1. ScGaAl2N4 (Cmmm), neutral Al-on-Ga antisite, 32-atom cell, from the pure elements: SCAN+rVV10 (remark: doubtful: it includes the strain energy of another functional's geometry) E_form -2.80 eV
2. Rh-Cu compound Rh3Cu5 (R-3m), neutral vacant rhodium site, 32-atom supercell, Rh-rich conditions: r2SCAN E_form 1.19 eV